Calculated properties

Au2CuIn (#123)
functional: DFT-HSE06
remark: doubtful: it includes the strain energy of another functional's geometry
energy relative to the Pmmn phase: 34.26 meV atom⁻¹